- Ti4Ru5Ga in P4/mmm, Si substitutional on Ga, 1/4 substitution: PBEsol near-Fermi-level density of states (DOS, window half-width ≈ 0.4 eV) 0.287 states/eV per atom
- Ti2TaMo2 in R-3m, neutral Mo on the Ta site, cell size N_atoms = 35: HSE06 near-Fermi-level density of states (DOS, window half-width ≈ 0.4 eV) 0.801 states/eV per atom
- NbMo2Se2Te4 in P3m1, neutral Mo monovacancy (site 2 of 2), cell size N_atoms = 36: mBEEF (remark: doubtful: the cells may differ in a second way, such as a distortion that only some of them made, so their differences needn't come from the stated change) near-Fermi-level density of states (DOS, window half-width ≈ 0.4 eV) 0.490 states/eV per atom
- RhPd12Ag3 in P4/mmm: r2SCAN (remark: doubtful) near-Fermi-level density of states (DOS, window half-width ≈ 0.4 eV) 0.970 states/eV per atom, spin polarization around the Fermi energy -27.49 %